AlCu in C2/m, point defect Mg$_{\mathrm{Cu}}$, Wyckoff position 2a of Cu, monoclinic cell with β = 125° by r²SCAN (remark: not checked against measurements) → formation energy relative to the most stable Mg site in the extreme Cu-rich limit, where a native defect has zero formation energy 1.34 eV, formation energy relative to the most stable Mg site in the extreme Al-rich limit, where a native defect has zero formation energy 0.44 eV, ΔE$_{f}$ relative to the most stable Mg site (midpoint chemical potentials) 0.89 eV